DFT-LDA gives the (001) facet of LaZn$_{2}$In (space group Pmma) (7.7 Å thick film) a work function of 3.8 eV.
HSE06 hybrid DFT predicts that the Cd$_{Zn}$ defect (site 2 of 2) in Zn$_{3}$Sn$_{2}$O$_{7}$ (space group Cmc2$_{1}$) (1 out of 12) has a substitution energy of 1.0 eV.
r2SCAN meta-GGA gives ScTi7Ni4 (space group Cm) (far pair) a shortest distance between the two Sc atoms of 4.584 Å.
r2SCAN0 predicts that Sc$_{3}$InAl$_{2}$N$_{6}$ (space group Pmmm) has a calculated widest gap near the Fermi level of 2.897 eV and a calculated gap between filled and empty levels of 2.897 eV.
GGA-PBEsol predicts that La$_{2}$LuScO$_{6}$ (space group P3m1) (remark: doubtful: the cell is unstable against strain in DFT) has an elastic constant C11 of 208.6 GPa, an elastic constant C12 of 156.7 GPa, an elastic constant C13 of 86.24 GPa, an elastic constant C33 of 148.9 GPa and an elastic constant C44 of 66.89 GPa.
GGA-PBEsol predicts that the neutral V$_{Cs}$ defect (next to 6 Bi, 2 Cs and 6 Rb) in Cs$_{3}$Rb$_{2}$AuBi$_{2}$ (space group R-3m) (32 atoms/cell) (remark: doubtful: the moment doesn't fit the electron count, so bands are partly filled on this k-mesh) has a net spin moment of the cell of 0.727 μB and a largest spin moment on one atom of 0.041 μB.
DFT-LDA predicts that IrCoPtAl (space group P4mm) has a net magnetic moment of 0.6 μB per atom.
vdW-DF-cx gives the (10-10) facet of SrCu$_{3}$Si$_{2}$ (space group P6$_{3}$/mmc) (7.0 Å thick film) a work function of 3.8 eV.
HISS gives the (110) facet of Nb$_{5}$Ru (space group P4/mmm) (4.5 Å thick film) (remark: doubtful: it includes the strain energy of another functional's geometry) a surface energy of 2.7 J/m².
DFT-LDA gives cubic perovskite BaMoO$_{3}$ a density of states within about 0.4 eV of the Fermi level of 0.373 states/eV per atom.
rMS-RPBEl predicts that the neutral V$_{Se}$ defect (site 2 of 3) in WSe$_{6}$ICl$_{6}$ (space group P-1) (28 atoms/cell) has a density of states within about 0.4 eV of the Fermi level of 0.589 states/eV per atom.
DFT-LDA gives the (010) facet of Sr$_{2}$AlGeP (space group P2$_{1}$/m) (8.5 Å thick film) a calculated smallest direct gap of 0.242 eV.
r2SCAN meta-GGA gives the (010) facet of GaAlNSb (space group Cc) (3.7 Å thick film) an electron affinity of 3.5 eV.
rVV10 predicts that a two-dimensional crystal of YZnPS (space group R-3m) (2L) has an ionization potential of 6.3 eV.
Experimentally, FeSi2 (P4/mmm) has a = 2.69, c = 5.14 Å (α, tetragonal, Fe-deficient, many Fe vacancies). GGA-PBEsol predicts that linzhiite (iron disilicide) has a lattice constant a of 2.678 Å and a lattice constant c of 5.110 Å.
r2SCAN+SOC gives the (001) facet of Gd$_{2}$ZrO$_{5}$ (space group Cmcm) (5.4 Å thick film) an ionization potential of 4.1 eV.